DFT results

CoSiF₆·6H₂O in P1̄ / hybrid DFT (HSE06) / theoretical minimum direct band gap 5.12 eV
V₂In₂O₇ in Cm / r²SCAN+U shifted to the HSE06 gap / theoretical offset of the absorption onset above the band gap 0.18 eV / direct optical absorption onset E_onset at 10 μm⁻¹ 2.58 eV / α_dir(589 nm) 0.00 per μm / maximum theoretical PV efficiency for a 0.5-micrometer-thick absorber (direct absorption only) 11.7 %
CrMg₅S₆ in C2/m / DFT (r2SCAN) / effective hole mass parallel to b 1.3 mₑ / hole mass 16° off the ab-plane normal 2.4 mₑ / hole mass 16° off the a-axis 37 mₑ
Ir₇Ni in Fm3̄m / DFT (r2SCAN) / local magnetic moment on Ni 1.15 Bohr magnetons
La6CoRh2Ir in R3 / DFT (r2SCAN) / plasma energy 2.46 eV / root-mean-square Fermi velocity 3.75 ×10⁵ m/s / product of electrical resistivity ρ and carrier mean free path λ 32.4 ×10⁻¹⁶ Ω m² / plasma frequency along the direction where it is lowest 2.34 eV / largest principal value of ωp 2.70 eV / electrical resistivity times electron mean free path (ρ·λ) for transport along the best axis 27.0 ×10⁻¹⁶ Ω m²
LiMo₄O₂₂P₄ in P1̄ / r²SCAN+U / E_form -2.2 eV/atom
C8H9NO5S in P-1 / r²SCAN+rVV10 / effective mass of holes at 14° to the ac-plane normal 1.9 mₑ / hole mass 27° off the a-axis 9.1 mₑ / mh at 15° to [001] 13 mₑ
AuNiFe₂ in P4/mmm / DFT (r2SCAN) / mean Bader basin volume V_Bader of Fe 11.0 Å3 / mean Bader basin volume V_Bader of Ni 11.7 Å3 / mean Bader basin volume V_Bader of Au 18.5 Å3
GaPaF6 in Fm-3m / DFT (r2SCAN) / Vzz(Ga) 0.00 ×10²¹ V/m² / Vzz(Pa) 0.00 ×10²¹ V/m² / Vzz(F) 4.14 ×10²¹ V/m² / EFG asymmetry parameter η at the F site 0.00
Ag₂Pd₉Mo in P4/mmm / DFT (r2SCAN) / ratio of absorption cross-section to particle volume for a small sphere suspended in water at wavelengths of 400 to 700 nm 12 μm²/μm³ / ratio of absorption cross-section to particle volume for a small sphere suspended in water at wavelengths of 700 to 1350 nm 3.2 μm²/μm³
Ca2TiIr3 in P63/mmc / DFT (r2SCAN) / Vzz(Ca) 2.07 ×10²¹ V/m² / EFG asymmetry parameter η at the Ca site 0.00 / magnitude of CQ(Ca) 2.04 MHz / highest zero-field quadrupole resonance frequency of the Ca nuclei 0.438 MHz / Vzz(Ti) -7.37 ×10²¹ V/m² / EFG asymmetry parameter η at the Ti site 0.00
RuSi in C2/m / DFT (r2SCAN) / interband ε2 at 0.5 eV 17 / interband ε2 at 0.75 eV 18 / interband ε2 at 1 eV 22 / interband ε2 at 1.25 eV 19 / interband ε2 at 1.5 eV 19 / interband ε2 at 2 eV 13